Task: estimate the r2SCAN result for a dilute Mn dopant in Zr15MnSi16 (space group C2, No. 5).
Answer: solution energy E_sol of the solute 0.45 eV, volume change per dopant atom -4.0 Å^3 and binding energy of the impurity-vacancy pair 0.17 eV

Task: estimate the r2SCAN0 result for Y8GeSi7O28 (space group Cm, No. 8).
Answer: calculated electronic band gap 7.62 eV

Task: estimate the HSE06 result for InSe (space group I4/mmm, No. 139).
Answer: calculated min. direct gap 1.37 eV and calculated fundamental gap including spin–orbit effects 0.13 eV
Measurements on InSe (rhombohedral, R3m) find a smallest direct gap of 1.35 eV. Measurements on InSe (γ, R3m) find a band gap of 1.29 eV.

Task: estimate the r2SCAN result for YMn2Ga5 (space group I4/mmm, No. 139).
Answer: density ρ 6.81 g/cm³, decomposition energy ΔE_d (compound minus competing phases) 54 meV/atom, cohesive energy 3.47 eV atom⁻¹ and density of states at the Fermi level 0.27 per eV per atom